DFT results

Pb3CdSeTe3 in No. 38; HSE06; computed largest energy gap near the Fermi level 0.514 eV; computed E_LUMO − E_HOMO 0.514 eV